First-principles data

Formula & Symmetry & Case & Theory & Result \\
\hline
Mg2CdHg4Te7 & Cm & neutral Te vacancy (site 7 of 7), 42-atom cell & B3LYP & computed largest gap near EF 0.797 eV; computed gap between the highest occupied and lowest unoccupied levels 0.797 eV \\
CoNi₄Cu₃ & P3m1 & - & MACE-MPA-0 (machine-learned potential) & Voigt–Reuss–Hill shear modulus 67.60 GPa; Hill-averaged Young's modulus 178.7 GPa; second-order elastic constant C11 277.3 GPa; second-order elastic constant C12 144.3 GPa; second-order elastic constant C13 89.47 GPa; second-order elastic constant C33 303.7 GPa \\